Calculated properties

| compound | symmetry | theory | result |
|---|---|---|---|
| rock-salt tantalum carbide | Fm-3m | PBEsol | ratio of the largest to the smallest principal resistivity 1.00; lowest principal resistivity ρ_min at 300 K (phonon scattering only) 14.77 uOhm cm; 300 K nanowire resistivity for a square cross section 8 nm on a side 19.5 uOhm cm |
| Ni3InSnSe2 | R-3m | PBEsol | ratio of the largest to the smallest principal resistivity 2.27; lowest principal resistivity ρ_min at 300 K (phonon scattering only) 29.97 uOhm cm; 300 K nanowire resistivity for a square cross section 8 nm on a side 44.9 uOhm cm; Drude relaxation time at 300 K 9.7 fs; ħω_p (PBEsol) 3.70 eV; ρph(77 K) from Ziman's resistivity formula 6.68 uOhm cm |
| MoTa | Cmmm | PBEsol | ratio of the largest to the smallest principal resistivity 1.12; lowest principal resistivity ρ_min at 300 K (phonon scattering only) 5.27 uOhm cm; 300 K nanowire resistivity for a square cross section 8 nm on a side 11.7 uOhm cm |
| AsHNiSc | P4/nmm | PBEsol | ratio of the largest to the smallest principal resistivity 1.46; lowest principal resistivity ρ_min at 300 K (phonon scattering only) 17.33 uOhm cm; 300 K nanowire resistivity for a square cross section 8 nm on a side 29.0 uOhm cm |
| La2Cu2Br | P-6m2 | PBEsol | ratio of the largest to the smallest principal resistivity 4.13; lowest principal resistivity ρ_min at 300 K (phonon scattering only) 67.97 uOhm cm; 300 K nanowire resistivity for a square cross section 8 nm on a side 80.4 uOhm cm |
| In3Te4 | R-3m | PBEsol | ratio of the largest to the smallest principal resistivity 2.13; lowest principal resistivity ρ_min at 300 K (phonon scattering only) 41.42 uOhm cm; 300 K nanowire resistivity for a square cross section 8 nm on a side 74.8 uOhm cm; Drude relaxation time at 300 K 9.0 fs; ħω_p (PBEsol) 3.29 eV; ρph(77 K) from Ziman's resistivity formula 11.34 uOhm cm |
| pyrite copper disulfide | - | PBEsol | ratio of the largest to the smallest principal resistivity 1.00; lowest principal resistivity ρ_min at 300 K (phonon scattering only) 31.67 uOhm cm; 300 K nanowire resistivity for a square cross section 8 nm on a side 41.6 uOhm cm; ρph(300 K) × density 138.7 μΩ cm g/cm³ |
| LuCo2Ge2 | I4/mmm | PBEsol | ratio of the largest to the smallest principal resistivity 2.07; lowest principal resistivity ρ_min at 300 K (phonon scattering only) 11.43 uOhm cm; 300 K nanowire resistivity for a square cross section 8 nm on a side 20.8 uOhm cm |
| CeSi5 | Immm | PBEsol | ratio of the largest to the smallest principal resistivity 2.15; lowest principal resistivity ρ_min at 300 K (phonon scattering only) 11.29 uOhm cm; 300 K nanowire resistivity for a square cross section 8 nm on a side 22.7 uOhm cm; Drude relaxation time at 300 K 13.4 fs; ħω_p (PBEsol) 5.13 eV; ρph(77 K) from Ziman's resistivity formula 1.46 uOhm cm |
| C4Lu2NiSc | Immm | PBEsol | ratio of the largest to the smallest principal resistivity 3.91; lowest principal resistivity ρ_min at 300 K (phonon scattering only) 35.02 uOhm cm; 300 K nanowire resistivity for a square cross section 8 nm on a side 44.7 uOhm cm |
| antiperovskite AlLa3N | Pm-3m | PBEsol | ratio of the largest to the smallest principal resistivity 1.00; lowest principal resistivity ρ_min at 300 K (phonon scattering only) 32.26 uOhm cm; 300 K nanowire resistivity for a square cross section 8 nm on a side 46.7 uOhm cm |
| GaRu2V | Fm-3m | PBEsol | ratio of the largest to the smallest principal resistivity 1.00; lowest principal resistivity ρ_min at 300 K (phonon scattering only) 23.13 uOhm cm; 300 K nanowire resistivity for a square cross section 8 nm on a side 54.8 uOhm cm; Drude relaxation time at 300 K 28.4 fs; ħω_p (PBEsol) 2.73 eV; ρph(77 K) from Ziman's resistivity formula 2.81 uOhm cm |
| MgOSc3 | Pm-3m | PBEsol | ratio of the largest to the smallest principal resistivity 1.00; lowest principal resistivity ρ_min at 300 K (phonon scattering only) 24.36 uOhm cm; 300 K nanowire resistivity for a square cross section 8 nm on a side 49.7 uOhm cm |
| YbRu2P2 | I4/mmm | PBEsol | ratio of the largest to the smallest principal resistivity 1.99; lowest principal resistivity ρ_min at 300 K (phonon scattering only) 7.05 uOhm cm; 300 K nanowire resistivity for a square cross section 8 nm on a side 17.2 uOhm cm; Drude relaxation time at 300 K 30.5 fs; ħω_p (PBEsol) 3.90 eV; ρph(77 K) from Ziman's resistivity formula 1.30 uOhm cm |
| Al4Ge2NiY | R-3m | PBEsol | ratio of the largest to the smallest principal resistivity 1.92; lowest principal resistivity ρ_min at 300 K (phonon scattering only) 13.03 uOhm cm; 300 K nanowire resistivity for a square cross section 8 nm on a side 35.0 uOhm cm; Drude relaxation time at 300 K 24.9 fs; ħω_p (PBEsol) 3.56 eV; ρph(77 K) from Ziman's resistivity formula 1.63 uOhm cm |
| In3MgSr | I-4m2 | PBEsol | ratio of the largest to the smallest principal resistivity 2.01; lowest principal resistivity ρ_min at 300 K (phonon scattering only) 17.32 uOhm cm; 300 K nanowire resistivity for a square cross section 8 nm on a side 37.1 uOhm cm; Drude relaxation time at 300 K 13.0 fs; ħω_p (PBEsol) 4.25 eV; ρph(77 K) from Ziman's resistivity formula 4.46 uOhm cm |